Q: What does HSE12 give for Cu on the Cd site (Cu_Cd) in triclinic CdGe2O5 (P-1, #2) (1/4 substitution)?
A: The calculated largest spacing between adjacent energy levels near the Fermi level is 4.283 eV, the calculated E_LUMO − E_HOMO is 4.283 eV, the total magnetic moment per cell is 1 Bohr magnetons and the largest single-site spin moment (m_max) is 0.813 Bohr magnetons.

Q: What does r²SCAN give for tetragonal LaIrSn3 (I4mm, #107)?
A: The ΔEf is -0.63 eV/atom.

Task: estimate the r2SCAN+SOC result for monoclinic La3Y2Se6 (C2/m, #12).
Answer: DOS near EF (about ±0.4 eV) 0.329 states/eV per atom

Q: What does HSE06 give for a (10-10) slab of rhombohedral Sc4RhPt2Zn (R-3m, #166) (slab thickness = 6.6 Å)?
A: The work function Φ is 3.33 eV.

Task: estimate the GGA-PBEsol result for a (100) slab of Y2Zn2Al (~10 Å thick, indexed on the ordered crystal's axes, outermost Y replaced by La).
Answer: DOS near EF (about ±0.2 eV) 1.022 states/eV per atom

Q: What does HSE06 give for triclinic ordered Ba0.5Sr1.5SnTe3 (P1, #1)?
A: The Ba2SnTe3–Sr2SnTe3 mixing energy (C2/c endmembers as reference) is 5.131 meV per atom.

Task: estimate the PBEsol+D3(BJ) result for trigonal HgZn5Se2Te4 (P3, #143) (remark: doubtful: it includes the strain energy of another functional's geometry).
Answer: ΔEf -0.32 eV/atom

Task: estimate the r2SCAN+SOC result for a (001) slab of tetragonal LaRh4Sn6 (I-42m, #121) (slab thickness = 9.6 Å) (remark: doubtful: it includes the strain energy of another functional's geometry).
Answer: surface energy σ 1.04 J/m2